First-principles data

The (11-20) facet of Cu₃Sn (space group P6₃/mmc, hexagonal) (8.2 Å film) was studied in r2SCAN+SOC (remark: doubtful: it includes the strain energy of another functional's geometry), where its surface energy equals 1.15 J/m².
Within DFT-HSE06, the (110) facet of lanthanum yttrium sulfide (space group P2₁/m, monoclinic) (10.6 Å film) is found to have a surface energy of 0.71 J/m².
Within DFT-r2SCAN, the (11-20) surface of IrCu3 (space group R-3m) (3.9 Å film) is found to have a surface energy of 2.18 J/m².
Within DFT-r2SCAN, the (100) facet of NaAg₂AsO₄ (space group I-42m, tetragonal) (12.3 Å film) is found to have a surface energy of 0.73 J/m².
The (10-10) facet of FrMnBr₃ (space group P6₃/mmc, hexagonal) (6.6 Å film) was studied in r2SCAN+rVV10 (remark: not the ground state; doubtful: it includes the strain energy of another functional's geometry), where its surface energy equals 0.18 J/m².
The (010) surface of Cd3S2Se (space group Fdd2) (6.3 Å film) was studied in SevenNet-l3i5 (machine-learned potential), where its surface energy equals 0.33 J/m².
The (110) facet of Mg₅Sn₂ (space group Ibam, orthorhombic) (13.1 Å film) was studied in DFT-HSE06 (remark: doubtful: it includes the strain energy of another functional's geometry), where its surface energy equals 0.49 J/m².
Within HSE12, the (110) facet of CaCl2-type platinum dioxide (12.7 Å film) (remark: doubtful: it includes the strain energy of another functional's geometry) is found to have a surface energy of 1.92 J/m².
Within DFT-r2SCAN, the (110) facet of Ta₅Ru (space group P4/mmm, tetragonal) (11.3 Å film) is found to have a surface energy of 2.76 J/m².
Within DFT (LDA), the (110) facet of Ru₂NiCu (space group P4/mmm, tetragonal) (9.0 Å film) (remark: doubtful: it includes the strain energy of another functional's geometry) is found to have a surface energy of 2.90 J/m².
The (100) facet of HfCu₄Zn₄ (space group I4/mmm, tetragonal) (8.4 Å film) was studied in DFT-HSE06 (remark: doubtful: it includes the strain energy of another functional's geometry), where its surface energy equals 1.41 J/m².
Within PET-OMAD-S (machine-learned potential), the (100) facet of CuAl₈ (space group I4/mmm, tetragonal) (8.4 Å film) is found to have a surface energy of 1.12 J/m².
Within PBEsol+SOC, the (100) facet of YCoRuGe₂ (space group I-4m2, tetragonal) (4.0 Å film) is found to have a surface energy of 1.82 J/m².
The (111) facet of Ca₂Rh (space group Fm-3m, cubic) (11.8 Å film) was studied in r2SCAN+D3(BJ)-ATM+SOC, where its surface energy equals 0.69 J/m².
Within SevenNet-0 (machine-learned potential), the (101) facet of HfCuGeSi (space group P4/nmm, tetragonal) (10.3 Å film) is found to have a surface energy of 1.26 J/m².
The (010) facet of CN (space group Pnnm, orthorhombic) (7.9 Å film) was studied in DFT-PBEsol, where its surface energy equals 2.10 J/m².
Within DFT-r2SCAN, the (11-20) facet of HgZn₄S₂Te₃ (space group R3m, rhombohedral) (4.1 Å film) is found to have a surface energy of 0.15 J/m².
The (100) facet of Hf₅C₄N (space group C2/m, monoclinic) (14.1 Å film) was studied in PET-OMat-S (machine-learned potential), where its surface energy equals 3.76 J/m².
Within PET-MAD-S 1.6 (machine-learned potential), the (001) surface of MgHfSb (space group P4/nmm) (14.7 Å film) is found to have a surface energy of 0.68 J/m².
Within DFT-PBEsol, the (110) facet of Li₂ZnSi (space group F-43m, cubic) (6.3 Å film) is found to have a surface energy of 0.88 J/m².
Within PBEsol+D3(BJ), the (010) surface of imiterite (Ag2HgS2) (space group P21/c) (3.9 Å film) (remark: doubtful: it includes the strain energy of another functional's geometry) is found to have a surface energy of 0.97 J/m².
The (110) facet of tantalum monoxide (space group Pm-3m, cubic) (15.8 Å film) was studied in AM05 (remark: doubtful: it includes the strain energy of another functional's geometry), where its surface energy equals 2.97 J/m².
Within BLYP, the (001) facet of WCr (space group P4/nmm, tetragonal) (18.0 Å film) (remark: doubtful: it includes the strain energy of another functional's geometry) is found to have a surface energy of 3.07 J/m².
The (110) facet of CoNiCuAl (space group F-43m, cubic) (7.9 Å film) was studied in DFT (LDA) (remark: doubtful: it includes the strain energy of another functional's geometry), where its surface energy equals 2.42 J/m².
Within DFT-r2SCAN, the (110) facet of Ti₅Ru₃ (space group P4/mmm, tetragonal) (8.6 Å film) is found to have a surface energy of 2.37 J/m².
The (110) facet of MgScZnIn (space group F-43m, cubic) (7.2 Å film) was studied in DFT-HSE06 (remark: doubtful: it includes the strain energy of another functional's geometry), where its surface energy equals 0.93 J/m².
Within DFT-PBEsol, the (10-10) facet of RhNiP (space group P-62m, hexagonal) (20.4 Å film) is found to have a surface energy of 1.81 J/m².
The (110) facet of HfTi₂Sb (space group Cmcm, orthorhombic) (7.6 Å film) was studied in DFT-r2SCAN, where its surface energy equals 2.07 J/m².
Within r2SCAN+D3(BJ), the (11-20) facet of Sr₂RhGa (space group R3m, rhombohedral) (4.3 Å film) is found to have a surface energy of 0.71 J/m².
The (100) facet of Ti₅Pd (space group Cmmm, orthorhombic) (8.7 Å film) was studied in SG4 (remark: doubtful: it includes the strain energy of another functional's geometry), where its surface energy equals 2.00 J/m².
Within EAM (force field), the (100) surface of MoNi5 (space group Cmmm) (3.6 Å film) is found to have a surface energy of 1.88 J/m².
Within MACE-MPA-0 (machine-learned potential), the (101) surface of Hf2Cu2Ga (space group P4/mbm) (13.2 Å film) is found to have a surface energy of 1.72 J/m².